Calculated properties

r2SCANh predicts that triclinic Ba5BiIr4O18 (barium bismuth iridium oxide) in P1, no. 1 (remark: the magnetic order is undecided) has a net magnetization of 0.0 μ_B/atom.
r²SCAN gives a hexagonal Sc-Pt-Cd compound ScPtCd(30-32) slab in P-62m, no. 189 a γ_surf of 1.2 J/m^2.
HSE predicts that orthorhombic Hg2SiO4 in Pnma, no. 62 has a HSE06 minimum same-k energy spacing from the lowest conduction band to the next near the conduction band minimum (up to 5 eV) of 1.47 eV.
r²SCAN gives Cr3Si4 in I4/mmm (substrate: Si(001)) a strain ε at the optimal simple lattice match with Si(001) of 10.0 %, an ε_misfit on Si(001) (best match with symmetry retained) of 10.0 %, an epitaxial strain on Si(001) (best simple symmetry-preserving lattice match) of 10.0 % and a smallest commensurate supercell area on Si(001) with at most 2% strain of 74 Å².